Calculated properties

HSE06 hybrid DFT gives KAlTe2 in I4/mcm a theoretical minimum direct band gap of 2.57 eV.
HSE06 hybrid DFT predicts that perovskite GdGaO3 has a theoretical minimum direct band gap of 5.72 eV, a theoretical Eg^SOC of 5.70 eV, a density of 8.14 g/cm3 and an energy relative to competing phases of 39 meV/atom.
HSE06 hybrid DFT predicts that Cd4TeS3 in R3m has a theoretical minimum direct band gap of 0.67 eV, a density of 5.04 g/cm3 and an energy relative to competing phases of 41 meV/atom.
HSE06 hybrid DFT gives Bi2GeO5 in Pnma a theoretical minimum direct band gap of 3.59 eV and a theoretical Eg^SOC of 2.82 eV. In the lab, Bi2GeO5 (orthorhombic, Cmc21) shows an optical gap of 3.35 eV (powder, nanostructure, from absorption edge near 370 nm, nanosheet microflowers, UV-vis diffuse reflectance).